Calculated properties

crystal	space group	functional	K0 [GPa]
cubic perovskite SrNbO3	Pm-3m	PBE	174